First-principles data

formula; symmetry; theory; result
triclinic K1 Ni1 Pa1 S4; P-1; HSE06; "calculated least direct gap 2.16 eV; calculated band gap with spin-orbit coupling 2.14 eV"
tetragonal Ga3 Nb1 Ti4; I4/mcm; r2SCAN; "mean Bader basin volume (Ti) 12.3 Å³; mean Bader basin volume (Nb) 17.8 Å³; mean Bader basin volume (Ga) 21.4 Å³"
orthorhombic silver rhodanide; -; r2SCAN; "elastic constant (C11) 34.4 GPa; elastic constant (C12) 14.1 GPa; elastic constant (C13) 14.2 GPa; elastic constant (C22) 43.4 GPa; elastic constant (C23) 13.8 GPa; elastic constant (C33) 18.2 GPa"
monoclinic C6H10N4O6; C2/c; r2SCAN+rVV10; "electrons per atom (filled shells, C 2p) 2.8; band centre from the valence band top (filled shells, C 2p) -4.21 eV; electrons per atom (filled shells, H 1s) 0.5; band centre from the valence band top (filled shells, H 1s) -6.37 eV; electrons per atom (filled shells, O 2p) 4.5; band centre from the valence band top (filled shells, O 2p) -2.98 eV"